First-principles data

Formula & Case & Functional & Transition-state interatomic distance of the S–Ga bond made in the reaction [Å] & Transition-state interatomic distance of the H–As bond made in the reaction [Å] & R(S-H) in the transition-state geometry, bond broken [Å] & Lower bound on the TS imaginary frequency [cm⁻¹] \\
\hline
clean β2(2×4)-reconstructed GaAs(001) & reaction H2S(g) → SH* + H* (dissociative adsorption; SH goes to the Ga atom and H to the As atom) at a threefold atom at the trench's edge and the dimer atom that it bears (bare Ga and bare As), surface supercell of 2.55 nm² & r²SCAN+rVV10 & 2.40 & 1.77 & 1.77 & 828 \\